Computed values

According to GGA-PBE, NbSSe (P-6m2) (P-6m2-ordered, unlike-pair fraction 5%) (remark: doubtful) has a density of states N(E) averaged over approximately EF ± 0.4 eV of 0.688 states/eV per atom.